1. InGaAl2P4 (space group R3m), neutral Ga-on-P antisite (next to 3 Al and 1 Ga), 32-atom cell: DFT-PBEsol mean outward shift of the defect site's first shell of neighbours 0.098 Å, largest shift of a host atom 0.116 Å
2. ZrTiSi4 (space group Amm2), neutral Si vacancy (site 2 of 4), 30-atom cell: DFT-r2SCAN mean outward shift of the defect site's first shell of neighbours -0.063 Å, largest shift of a host atom 0.329 Å
3. GeSi3 (space group R3m), neutral Ge vacancy, 64-atom cell: DFT-PBEsol mean outward shift of the defect site's first shell of neighbours -0.389 Å, largest shift of a host atom 0.462 Å
4. Bi2NiPdY2 (space group R3m), neutral nickel antisite on the palladium site (Ni_Pd), 24-atom supercell: DFT-PBEsol mean outward shift of the defect site's first shell of neighbours -0.048 Å, largest shift of a host atom 0.060 Å
5. W2Ta (space group Fmmm), neutral tantalum antisite on the tungsten site (Ta_W), 36-atom supercell: DFT-r2SCAN mean outward shift of the defect site's first shell of neighbours 0.012 Å, largest shift of a host atom 0.024 Å
6. HfZrTi2Si8 (space group C222), neutral Si vacancy (next to 2 Hf, 9 Si and 3 Ti), 36-atom cell: DFT-PBEsol mean outward shift of the defect site's first shell of neighbours -0.033 Å, largest shift of a host atom 0.406 Å
7. Ga2AlAs3 (space group P1), neutral Al vacancy (site 1 of 2), 24-atom cell: DFT-PBE mean outward shift of the defect site's first shell of neighbours -0.117 Å, largest shift of a host atom 0.158 Å
8. dicalcium germanate (space group P21/c), neutral oxygen vacancy defect (Vac_O) (site 4 of 4), 28-atom supercell: DFT-PBEsol mean outward shift of the defect site's first shell of neighbours -0.397 Å, largest shift of a host atom 0.423 Å
9. Ru4GeSi3 (space group R3), neutral Ru vacancy (next to 1 Ge, 6 Ru and 6 Si), 32-atom cell: DFT (LDA) mean outward shift of the defect site's first shell of neighbours -0.058 Å, largest shift of a host atom 0.187 Å
10. Zn5Mg3Te8 (space group Pmm2), neutral magnesium vacancy defect (Vac_Mg) (site 2 of 2), 32-atom supercell: DFT-PBEsol mean outward shift of the defect site's first shell of neighbours -0.311 Å, largest shift of a host atom 0.366 Å
11. silicon(IV) oxide (space group Imma), neutral oxygen vacancy defect (Vac_O) (site 1 of 3), 36-atom supercell: DFT-PBE mean outward shift of the defect site's first shell of neighbours -0.352 Å, largest shift of a host atom 0.352 Å
12. LuNi4Sn (space group F-43m), neutral Sn vacancy, 24-atom cell: DFT-PBE mean outward shift of the defect site's first shell of neighbours -0.026 Å, largest shift of a host atom 0.350 Å
13. Al5Cu4Ag (space group Cm), neutral aluminum antisite on the copper site (Al_Cu) (next to 7 Al and 4 Cu), 30-atom supercell: DFT-PBEsol mean outward shift of the defect site's first shell of neighbours 0.058 Å, largest shift of a host atom 0.191 Å
14. Ge2SbGaTe5 (space group P3m1), neutral antimony vacancy defect (Vac_Sb), 36-atom supercell: rev-vdW-DF2 mean outward shift of the defect site's first shell of neighbours -0.041 Å, largest shift of a host atom 0.259 Å
15. CaMn2O4 (space group C2/c), neutral Mn vacancy (site 1 of 2), 28-atom cell: DFT-PBE mean outward shift of the defect site's first shell of neighbours 0.425 Å, largest shift of a host atom 1.311 Å
16. Zr2As3P (space group Pm), neutral As vacancy (site 4 of 6), 24-atom cell: DFT-PBE mean outward shift of the defect site's first shell of neighbours 0.006 Å, largest shift of a host atom 0.139 Å
17. Al2InScN4 (space group P2/m), neutral indium antisite on the aluminum site (In_Al) (site 1 of 2), 32-atom supercell: DFT-PBEsol mean outward shift of the defect site's first shell of neighbours 0.118 Å, largest shift of a host atom 0.122 Å
18. In3P2As (space group Pmm2), neutral indium antisite on the arsenic site (In_As), 24-atom supercell: DFT-r2SCAN mean outward shift of the defect site's first shell of neighbours 0.116 Å, largest shift of a host atom 0.140 Å
19. aluminium antimonide (space group Cmc21), neutral antimony antisite on the aluminum site (Sb_Al), 32-atom supercell at +1.2% (11-20) epitaxial strain: DFT-PBE mean outward shift of the defect site's first shell of neighbours 0.268 Å, largest shift of a host atom 0.316 Å
20. Al2BiScO6 (space group R3), neutral aluminum vacancy defect (Vac_Al) (site 2 of 2), 40-atom supercell: DFT-r2SCAN mean outward shift of the defect site's first shell of neighbours 0.167 Å, largest shift of a host atom 0.298 Å
21. AlGaSb2 (space group Cm), neutral aluminum antisite on the gallium site (Al_Ga) (site 1 of 3), 36-atom supercell: DFT (LDA) mean outward shift of the defect site's first shell of neighbours 0.019 Å, largest shift of a host atom 0.023 Å
22. GaIn3Te2Se2 (space group P3m1), neutral selenium vacancy defect (Vac_Se) (next to 3 In), 32-atom supercell: PBE+D3(BJ) mean outward shift of the defect site's first shell of neighbours -0.257 Å, largest shift of a host atom 0.258 Å
23. In3SbBi2 (space group P3m1), neutral bismuth antisite on the antimony site (Bi_Sb), 24-atom supercell: DFT-PBEsol mean outward shift of the defect site's first shell of neighbours 0.051 Å, largest shift of a host atom 0.065 Å
24. MnP-type palladium monosilicide, neutral silicon antisite on the palladium site (Si_Pd), 32-atom supercell: DFT-PBEsol mean outward shift of the defect site's first shell of neighbours 0.014 Å, largest shift of a host atom 0.131 Å